DFT results

| crystal | case | theory | remark | ΔE_B(In 3d) with respect to the pristine-film In average [eV] |
|---|---|---|---|---|
| amorphous In-Ga-Zn-O (In:Ga:Zn = 1:3:6) | In atom (neighbours O at 2.06, 2.10, 2.14, 2.14 and 2.18 Å; nearest metal Zn at 3.01 Å), quenched sample no. 7, free of defects | r2SCAN ΔSCF | not checked against measurements; a learned potential made the glass | 0.01 |